H2* → 2 H* on acac-precovered Rh(111) (1.3 acac/nm²), 1.57 nm² cell, acac: acetylacetonate
functional: optB88-vdW//rev-vdW-DF2
remark: the same calculation in rev-vdW-DF2 missed its lab check on clean surfaces' barriers
Ea of the reverse step, with the products adsorbed apart as the reference: 0.56 eV
ETS relative to the gas-phase reactant: -0.34 eV

the reaction HI* + Cl* → HCl* + I* on Ru(0001) precovered with 7.9 Cl per nm², 1.02 nm² cell
functional: rev-vdW-DF2
remark: this method missed its lab check on clean surfaces' barriers; the barrier may be too high, as the path starts above the reactants' lowest state
Ea of the reverse step, with the products adsorbed apart as the reference: 1.26 eV

the reaction SiF4* → SiF3* + F* on Si-terminated tetragonal MoSi2(112) precovered with 7.3 Si per nm², 1.24 nm² cell
functional: optB88-vdW//rev-vdW-DF2
remark: the same calculation in rev-vdW-DF2 missed its lab check on clean surfaces' barriers; the surface itself rearranges; the layer rearranges into a lower form than its reference; the search may have missed a lower arrangement of the layer
Ea of the reverse step, with the products adsorbed apart as the reference: 1.18 eV

H2O* + F* → HF* + OH* over Mo(110) at an F precoverage of 10.7 per nm², 1.12 nm² of surface per periodic cell
functional: r2SCAN+rVV10//rev-vdW-DF2
remark: the same calculation in rev-vdW-DF2 missed its lab check on clean surfaces' barriers; an adsorbed state may be short-lived; the layer has a lower arrangement that the search missed; the layer rearranges into a higher form than its reference, and a lower one may exist
Ea of the reverse step, with the products adsorbed apart as the reference: 0.66 eV

formation of CH* and C2* from CHCC* on the Si-terminated (111) face of CoSi2 precoated with silicon at 16.1 at./nm², 1.12 nm² of surface per periodic cell
functional: rev-vdW-DF2
remark: this method missed its lab check on clean surfaces' barriers; the barrier may be too high, as the path starts above the reactants' lowest state; the surface itself rearranges; the products may have a lower form, or attract
Ea of the reverse step, with the products adsorbed apart as the reference: 0.70 eV

elementary reaction SiH4* → SiH3* + H* on the Si-terminated (111) surface of C54-phase TiSi2 at a preadsorbed Ti coverage of 17.6 nm⁻², 1.36 nm² of surface per periodic cell
functional: r2SCAN+rVV10//rev-vdW-DF2
remark: the same calculation in rev-vdW-DF2 missed its lab check on clean surfaces' barriers; the program warned about an electronic state; an adsorbed state may be short-lived; the saddle is mainly another motion than the bond's breaking
Ea of the reverse step, with the products adsorbed apart as the reference: 2.70 eV

the reaction SiH4* → SiH3* + H* on Co/Si-terminated CoSi(100) precovered with 20.5 Co per nm², 1.17 nm² cell
functional: rev-vdW-DF2
remark: this method missed its lab check on clean surfaces' barriers; an adsorbed state may be short-lived; the barrier may be too low, as DFT didn't follow the whole path
Ea of the reverse step, with the products adsorbed apart as the reference: 1.07 eV

Cl–H bond scission in adsorbed HCl on Ir(111) with a Cl precoverage of 6.8 × 10^14 cm⁻², 1.03 nm² of surface per periodic cell
functional: RPBE//rev-vdW-DF2
Ea of the reverse step, with the products adsorbed apart as the reference: 0.82 eV

reaction Sc(cyclo[C(CH2)CHCHCHCH])* → Sc* + cyclo[C(CH2)CHCHCHCH]* on Al/Sc-terminated Al3Sc(111) precovered with 12.1 N per nm², 1.16 nm² of surface per periodic cell
functional: optB88-vdW//rev-vdW-DF2
remark: the same calculation in rev-vdW-DF2 missed its lab check on clean surfaces' barriers; the surface itself rearranges; the layer rearranges into a higher form than its reference, and a lower one may exist; the layer rearranges into a lower form than its reference; the layer has a lower arrangement that the search missed; counts from the reactant's rearranged layer; the top may be too high, as its layer is in a higher form than the reactant's; may include a further rebuilding of the surface
Ea of the reverse step, with the products adsorbed apart as the reference: 2.70 eV

reaction Cu(acac)2* → Cu(acac)* + acac* on Al-terminated θ-CuAl2(001) precovered with 10.9 O per nm², 1.83 nm² cell, acac: acetylacetonate
functional: optB88-vdW//rev-vdW-DF2
remark: the same calculation in rev-vdW-DF2 missed its lab check on clean surfaces' barriers; the surface itself rearranges; a bond is so stretched that an adsorbate may be little more than its pieces; the layer rearranges into a higher form than its reference, and a lower one may exist; an adsorbed state may be short-lived; the layer has a lower arrangement that the search missed; counts from the reactant's rearranged layer; the top may be too high, as its layer is in a higher form than the reactant's; only an estimate, as no saddle converged; further bonds break past the saddle; the top lies below the separated reactants or products
Ea of the reverse step, with the products adsorbed apart as the reference: 2.39 eV

reaction HCl* + O* → OH* + Cl* on Ni/Si-terminated NiSi(111) precovered with 10.4 O per nm², 1.16 nm² of surface per periodic cell
functional: RPBE//rev-vdW-DF2
remark: the surface itself rearranges; the layer rearranges into a lower form than its reference; an adsorbed state may be short-lived; the layer has a lower arrangement that the search missed; the layer rearranges into a higher form than its reference, and a lower one may exist; the search may have missed a lower arrangement of the layer; may include a further rebuilding of the surface; the top lies below the separated reactants or products
Ea of the reverse step, with the products adsorbed apart as the reference: 1.00 eV

RuF4(ads) → RuF3(ads) + F(ads) on RuAl(100) (Al termination, C precoverage 7.4 nm⁻²), 1.07 nm² of surface per periodic cell
functional: r2SCAN+rVV10//rev-vdW-DF2
remark: the same calculation in rev-vdW-DF2 missed its lab check on clean surfaces' barriers; the surface itself rearranges; the layer rearranges into a lower form than its reference; the layer has a lower arrangement that the search missed; the search may have missed a lower arrangement of the layer; further bonds break past the saddle
Ea of the reverse step, with the products adsorbed apart as the reference: 0.54 eV